With r²SCAN+SOC, we obtain for monoclinic Lu₄HfZrN₆ (C2/m) (remark: doubtful: it includes the strain energy of another functional's geometry) an energy relative to the composition-weighted average of Lu₂HfN₃ and Lu₂ZrN₃ in their P3̄m1 forms of -0.346 meV atom⁻¹.